Computed values

Co-Pt-Cu compound CoPt₂Cu (P4/mmm) by optPBE-vdW -> lowest optical phonon frequency at Γ (imaginary shown as negative) 78.78 cm-1
Nb-Ir-Sn compound NbIrSn (F4̄3m) by optB86b-vdW -> lowest optical phonon frequency at Γ (imaginary shown as negative) 187.4 cm-1
MgHgSn₂P₄ (magnesium mercury tin phosphide) (I4̄) by PET-OMAD-S (machine-learned potential) -> lowest optical phonon frequency at Γ (imaginary shown as negative) 53.99 cm-1, mean κ_lat (T = 300 K) 5.058 W/(m K), phonon thermal conductivity κ_ph in the plane normal to c at 300 K 5.330 W/(m K), c-axis component of the lattice thermal conductivity tensor at 300 K 4.515 W/(m K), average lattice thermal conductivity of the isotopically pure crystal at 300 K 5.197 W/(m K)
Y2ScInN4 (P4/mmm) by r²SCAN (remark: doubtful) -> lowest optical phonon frequency at Γ (imaginary shown as negative) -154.0 cm-1
CuSiP₂ (P4̄m2) by LDA -> lowest optical phonon frequency at Γ (imaginary shown as negative) 128.1 cm-1
In3GaSb4 (I-42m) by HSE -> lowest optical phonon frequency at Γ (imaginary shown as negative) 46.15 cm-1
Pd-Ni-Au-In compound PdNiAuIn (Pmmm), under biaxial strain of -2% in the (001) plane by GGA-PBEsol -> lowest optical phonon frequency at Γ (imaginary shown as negative) 91.53 cm-1
Si₂CGe (P4̄m2) by r²SCAN -> lowest optical phonon frequency at Γ (imaginary shown as negative) 93.19 cm-1
Zn-Li compound ZnLi₃ (Pm3̄m) by GGA-PBEsol -> lowest optical phonon frequency at Γ (imaginary shown as negative) 183.8 cm-1
CsAuZnTe2 (Cmme) by GGA-PBEsol -> lowest optical phonon frequency at Γ (imaginary shown as negative) 18.49 cm-1
Zr-Li compound Zr₅Li (P4/mmm) by HISS -> lowest optical phonon frequency at Γ (imaginary shown as negative) 54.86 cm-1
Ag-Cu compound Ag₇Cu (Fmmm) by r²SCAN -> lowest optical phonon frequency at Γ (imaginary shown as negative) 60.07 cm-1
Y2LaGaN (P4/mmm) by GGA-PBEsol -> lowest optical phonon frequency at Γ (imaginary shown as negative) 65.28 cm-1
BeZn₄STe₄ (I4̄) by GGA-PBEsol -> lowest optical phonon frequency at Γ (imaginary shown as negative) 66.89 cm-1, ε_∞ (isotropic average) 8.237, long-wavelength index of refraction (isotropic average) 2.870, refractive index difference n_e − n_o 0.015
Zr-In-Ga compound ZrIn₂Ga (P4/mmm) by PET-OMAD-S (machine-learned potential) -> lowest optical phonon frequency at Γ (imaginary shown as negative) 108.3 cm-1
BaNi2P2 (I4/mmm), at 4.5 GPa by HSE -> lowest optical phonon frequency at Γ (imaginary shown as negative) 69.93 cm-1
Sr-Cd compound SrCd₄ (I4/mmm), using the SrIn₄ cell parameters by GGA-PBEsol -> lowest optical phonon frequency at Γ (imaginary shown as negative) 26.78 cm-1
Zr2PdSi2 (Immm) by GGA-PBEsol -> lowest optical phonon frequency at Γ (imaginary shown as negative) 138.2 cm-1
Mg6CdO7 (I4/mmm) by SevenNet-0 (machine-learned potential) -> lowest optical phonon frequency at Γ (imaginary shown as negative) 77.11 cm-1
Zr-Ag-Al compound ZrAgAl (P6̄m2), uniaxial strain ε = +1.5% along [0001] by HSE -> lowest optical phonon frequency at Γ (imaginary shown as negative) 109.0 cm-1
LaPtSbO₆ (P312), under biaxial strain of -1.6% in the (0001) plane by r²SCAN -> lowest optical phonon frequency at Γ (imaginary shown as negative) 118.7 cm-1, ε_∞ (isotropic average) 4.470, long-wavelength index of refraction (isotropic average) 2.114, refractive index difference n_e − n_o -0.172
SrPtGe₃ (strontium platinum germanide) (I4mm), uniaxial strain ε = +2.4% along [001] by r²SCAN -> lowest optical phonon frequency at Γ (imaginary shown as negative) 92.06 cm-1
Ba-Sr-Ni compound BaSrNi₄ (Immm) by r²SCAN -> lowest optical phonon frequency at Γ (imaginary shown as negative) 75.45 cm-1
ScSbNi₂O₆ (R3), under biaxial strain of -1% in the (112̄0) plane by HSE (remark: not the ground state) -> lowest optical phonon frequency at Γ (imaginary shown as negative) 181.7 cm-1